Computed values

Tl3Sr2US6 in C2/m
functional: r2SCAN+rVV10 shifted to the HSE06 gap
computed onset above band gap: 0.59 eV
onset of direct absorption at 10 per μm: 3.17 eV
direct absorption at 589 nm: 0.00 per μm
efficiency of an ideal solar cell 0.5 μm thick by direct absorption: 6.0 %

C12H15N5O5 in P-1
functional: r2SCAN+rVV10 shifted to the HSE06 gap
computed onset above band gap: 0.06 eV
onset of direct absorption at 10 per μm: 2.79 eV
direct absorption at 589 nm: 0.00 per μm
efficiency of an ideal solar cell 0.5 μm thick by direct absorption: 6.0 %